Calculated properties

We ran r2SCAN+U on LaBiFe2O6 (space group R3) and found that its crystal density is 7.50 g/cm^3 and its decomposition energy (negative if stable) is 14 meV per atom. When the (100) surface of NaZnSb (space group Pnma) is calculated with r2SCAN meta-GGA (remark: may be polar), the surface energy per unit area is 0.6 J/m2.